Calculated properties

Compound; Symmetry; Case; Method; E_vac − E_VBM [eV]
PbSb2O6-type SrSb2O6(11-20) slab; -; 10.7 Å slab; r2SCAN meta-GGA; 7.48
GeSiO4; P-421m; (100) surface, 6.5 Å film; GGA-PBEsol; 8.31
CsCNS(100) slab; Pnma; 7.9 Å slab; r2SCAN meta-GGA; 5.68
Y4SeSTe4(100) slab; Imm2; 6.7 Å slab; r2SCAN meta-GGA; 3.78
tetradymite-type Sb2SeTe2; -; two-dimensional structure, 1L; DFT-LDA; 5.16
GaN; -; film with its surfaces parallel to the (10-10) planes, ~11 Å thick, outermost Ga replaced by In; GGA-PBEsol; 4.89
InGaPAs(010) slab; Cm; 4.1 Å slab; GGA-PBEsol; 5.30
B3AlP2As2(010) slab; Cm; 3.4 Å slab; HSE06+D3(BJ); 5.92
PbSnS2(010) slab; Amm2; 4.1 Å slab; HSE06@PBE; 5.45
In2GaAl2As5(11-20) slab; R3m; 8.3 Å slab; GGA-PBEsol; 5.12
AgCuBr2; P3m1; (11-20) surface, 6.3 Å film; DFT-LDA; 5.65
Mg3Br5Cl; -; two-dimensional structure; PW91; 7.48
MgZnNF(11-20) slab; P-6m2; 7.0 Å slab; PBEsol+D3; 4.59
ZnSiN2(11-20) slab; R3m; 9.2 Å slab; GGA-PBE; 5.37
ordered In0.8Ga0.2Sb(11-20) slab; R3m; 9.3 Å slab; GGA-PBE; 4.58
InBr; Cmcm; two-dimensional structure, 2-layer stack; SCAN; 4.69